{"formula": "TaNb2CN2", "sg": "#71", "xc": "DFT-LDA", "N(E) within ~0.2 eV of EF [states/eV per atom]": 0.419}
{"formula": "α-ThSi2-type LaSi2(100)", "case": "d_slab = 8.7 Å", "xc": "DFT-LDA", "remark": "doubtful", "N(E) within ~0.2 eV of EF [states/eV per atom]": 0.634}
{"formula": "CuGaOS(11-20)", "sg": "#156", "case": "d_slab = 5.2 Å", "xc": "DFT (PBEsol)", "N(E) within ~0.2 eV of EF [states/eV per atom]": 0.190}
{"formula": "θ-TaN", "sg": "P-6m2", "case": "(11-20) surface, 7.3 Å film", "xc": "r2SCAN meta-GGA", "N(E) within ~0.2 eV of EF [states/eV per atom]": 0.485}
{"formula": "Au4Ag", "sg": "R-3m", "case": "(10-11) surface, 10.1 Å film", "xc": "PBE+D4", "N(E) within ~0.2 eV of EF [states/eV per atom]": 0.281}
{"formula": "SrCu2Sb2(100)", "sg": "#129", "case": "d_slab = 4.5 Å", "xc": "r2SCAN+D4", "remark": "doubtful", "N(E) within ~0.2 eV of EF [states/eV per atom]": 0.361}
{"formula": "2H-NbS2", "sg": "P63/mmc", "case": "sheet, 1 layer", "xc": "vdW-DF-C09", "N(E) within ~0.2 eV of EF [states/eV per atom]": 0.866}
{"formula": "Cu", "case": "(111) film, roughly 10 Å in thickness, outermost Cu sites occupied by Sb", "xc": "r2SCAN meta-GGA", "N(E) within ~0.2 eV of EF [states/eV per atom]": 0.329}
{"formula": "AlRu", "case": "(110) film, roughly 8 Å in thickness, outermost Al sites occupied by Zr", "xc": "DFT (PBE)", "N(E) within ~0.2 eV of EF [states/eV per atom]": 0.731}
{"formula": "MoSiC2(11-20)", "sg": "#186", "case": "d_slab = 4.6 Å", "xc": "DFT (PBEsol)", "N(E) within ~0.2 eV of EF [states/eV per atom]": 0.324}
{"formula": "HfN", "sg": "#194", "xc": "r2SCAN meta-GGA", "N(E) within ~0.2 eV of EF [states/eV per atom]": 0.243, "Fermi velocity averaged over the Fermi surface [10⁵ m/s]": 5.192}
{"formula": "TaWMoSi6", "sg": "Fmm2", "case": "(100) surface, 6.8 Å film", "xc": "DFT (PBEsol)", "N(E) within ~0.2 eV of EF [states/eV per atom]": 0.808}